formula, space group, system, method, remark, result
"reactant complex (RuO4 + Si(NH2)(OSiH3)3 → RuO3(OSi(OSiH3)3)(NH2), gas phase)", -, singlet; second reactant: a molecular model of an amino group on oxide; surface modeled: silicon oxynitride, ωB97M-V//ωB97X-D3(BJ), not checked against measurements, relative enthalpy ΔH at 298 K (isolated reactants taken as zero) -19.9 kJ mol⁻¹
gas-phase dissociative electron attachment e⁻ + Rh(iPr-amd) → Rh + iPr-amd⁻, -, "iPr-amd: N,N'-diisopropylacetamidinato", PBE0-D3(BJ)//ωB97X-D3(BJ), not checked against measurements; a ground state's spin is unsure; an atom's spin-orbit lowering may be too small, thermochemical onset at 0 K 1.11 eV
uncovered (111) face of CoSi2 with a terminal silicon–cobalt–silicon trilayer, -, "C atom (bonded to 3 H and O) of intact adsorbed SiMe3(OMe), 0.91 nm⁻² coverage", PBEsol ΔSCF on r2SCAN+rVV10 geometries, "its lab check passed, but had no case like this", "EB(C 1s) (EF = 0, calibrated to one experimental line) 286.28 eV"
C11b MoSi2(110) / 2 atomic planes of rock-salt TiN(001) / C11b MoSi2(110) junction, -, "stack listed bottom to top, 6:12:6 surface unit cells, maximum strain 2.5%, twist between close-packed rows of successive crystals 3° then 3°", RPBE, the same calculation in r2SCAN missed its lab check; an idealized interface, Wad (TiN/upper MoSi2) 0.87 J/m²
(2×1)-reconstructed Si(100) surface with each dimer atom capped by a single Cl, -, "etch step (*Si)2(*SiCl)Si• + SF6(g) → (*Si)2(*SiCl)SiF + SF5(g) (the dangling bond taking F from SF6), 1.18 nm² surface cell", HSE06-D3(BJ)//r2SCAN+rVV10, "its k-points omit Γ, so the gap may be too wide", "computed thin-slab energy gap before the reaction step, taking surface states into account 1.48 eV; vacuum-referenced highest occupied eigenvalue of the slab prior to the step -6.32 eV; slab LUMO energy vs. vacuum before the reaction step -4.84 eV; computed electronic gap of the thin slab model at the TS geometry, counting surface states 1.03 eV; computed E_LUMO − E_HOMO of the reacted thin slab (surface states counted, any gas product removed) 1.95 eV; highest occupied eigenvalue of the reacted slab, referenced to the vacuum level, with no gas-phase products present -6.61 eV"
"lutetium and niobium co-doped tetragonal-phase HfO2 (P42/nmc), at 12.5% and 12.5% of cation sites, respectively", -, "zero pressure, one Hf24Lu4Nb4O64 SQS", HSE06, "not checked against measurements; the tetragonal cell is distorted, and is tetragonal only on average", computed band-gap energy (counting any defect levels) 4.86 eV
an isolated pair of neutral Rh and Xe atoms, -, "lowest electronic state found, relative to the separate atoms", scalar-relativistic CCSD(T), not checked against measurements, pair interaction energy at an interatomic distance of 2.6 Å -0.269 eV
reaction PH2(NCO)⁺(g) → PH2⁺(g) + NCO(g), -, -, ωB97M-V//ωB97X-D3(BJ), not checked against measurements, fragmentation energy at 0 K 3.96 eV
"dehydrated amorphous SiO2 with strained, exposed Si sites and 1.4 free OH/nm²", -, "C atom (bonded to 3 H and C) of intact adsorbed MeCHO, 0.69 nm⁻² coverage", r2SCAN on r2SCAN+rVV10 geometries, "one small patch, and a learned potential made the glass; the surface is metastable, as it has a lower form; at best metastable, as a reacted form is lower; less sure, as electrons probably drifted into a level that the hole pulls down", "QTAIM charge of C in the presence of the core hole, including the hole's charge -1.18 e; Bader electron gain ΔN of the adsorbate in response to core ionization (overestimates the transferred charge) 0.14"
the reaction CH2CHC(O)CHCHCHC* + O* → CH2CHC(O)CHCCHC* + OH* on Rh(111), -, -, harmonic transition-state theory on r2SCAN+rVV10//rev-vdW-DF2, the same calculation in rev-vdW-DF2 missed its lab check on barriers; the slab's lower magnetic state isn't used, "common logarithm of the rate constant of the forward reaction in s⁻¹ per site, at 200 °C and unit coverages -2.6; common logarithm of the rate constant of the forward reaction in s⁻¹ per site, at 300 °C and unit coverages 0.2; common logarithm of the rate constant of the forward reaction in s⁻¹ per site, at 400 °C and unit coverages 2.2; log₁₀(k_−1/s⁻¹), reverse step, per site with θ = 1 for each reacting adsorbate, T = 300 °C 1.7"
amorphous indium gallium zinc oxide with an atomic ratio of In:Ga:Zn = 1:3:2, -, "In atom (bonded to 5 O at 2.06 to 2.36 Å), pristine, quenched model 4", HSE06 on r2SCAN geometries, "such values missed their lab check, which had only other elements; a learned potential made the glass", ¹¹⁵In NMR quadrupolar coupling parameter C_Q -294 MHz
amorphous InGaZnO4 (cooled at 3 K/ps), -, "Zn atom (bonded to 5 O at 1.91 to 2.49 Å), defect-free, quenched sample 5", r2SCAN with semicore states, such values missed their lab check; a learned potential made the glass, nuclear quadrupole coupling constant C_Q of ⁶⁷Zn 24.2 MHz
LiRuIn2, Fm-3m, at the r2SCAN equilibrium geometry, HSE06 + Boltzmann transport with a constant relaxation time, the same calculation in r2SCAN missed its lab check on Hall coefficients for a constant mean free path; the mean Hall coefficient's sign depends on the scattering that is assumed, "ordinary RH at 295 K (low-field limit, negative if electron-like) 0.642 ×10⁻¹⁰ m³/C"
β-Si3N4(0001) with 6.0 × 10¹⁴ NH2/cm² and 6.0 × 10¹⁴ NH/cm², -, "etch step (*N)2(*NH)Si(OH) + HF(g) → (*N)2(*NH)SiF + H2O(g) (HF replacing OH), 1.50 nm² surface cell", HSE06-D3(BJ)//r2SCAN+rVV10 with a CCSD(T) cluster correction, not checked against measurements, ΔE_ads prior to reaction (< 0 when bound) -0.62 eV; reaction energy ΔEr (free reactants → free products) -0.22 eV; E(adsorbed products) − E(separated reactants) -0.68 eV; energy required to desorb the volatile reaction product 0.47 eV
h-BN, -, "nearest-neighbor H_i–V_N pair, at the measured lattice, charge -1, C1 but nearly Cs symmetry, atom: the defect's H, with 1 B as neighbours", r²SCAN, -, "ωE (stiffest axis, all other atoms clamped) 2662 cm-1; Einstein wavenumber along the intermediate principal axis (all other atoms fixed) 1062 cm-1; lowest principal Einstein frequency of the atom with the rest of the lattice held fixed 911 cm-1"
gas-phase reaction Co(acac)(cod) + H2 → CoH(cod) + Hacac, -, "acac: acetylacetonato, cod: 1,5-cyclooctadiene", PBE0-D3(BJ), not checked against measurements; the saddle lies below the separated products; a ground state's spin is unsure; oxidative addition wasn't searched, "ΔH^‡ at 298 K for one step, referenced to isolated reactants 95.6 kJ mol⁻¹; entropy of activation at 298 K and 1 bar (elementary step, from separated reactants) -119 J/(mol K)"